{"formula": "the gas-phase dissociative electron attachment e⁻ + FeOCl → FeCl + O⁻", "xc": "PBE0-D3(BJ)//ωB97X-D3(BJ)", "remark": "not checked against measurements; a ground state's spin is unsure", "0 K thermochemical threshold energy [eV]": 3.07}
{"formula": "SiO2(101) surface (α-cristobalite) bearing 4.9 OH/nm² as single silanols", "case": "reaction O-Zr(C5H5)(NMe2)2* + O3 → O-Zr(C5H5)(NMe2)(NMeCH2-OOOH)* (oxidant's insertion; following O-H* + ZrCp(NMe2)3 → O-Zr(C5H5)(NMe2)2* + HNMe2; the grafted Zr is bonded to one O of the surface), periodic surface cell, 1.63 nm²", "xc": "rev-vdW-DF2//r2SCAN+rVV10", "remark": "not checked against measurements; a lower path may exist; one determinant describes ozone poorly", "TS energy vs. separated reactants [eV]": -0.43, "reverse barrier [eV]": 1.50}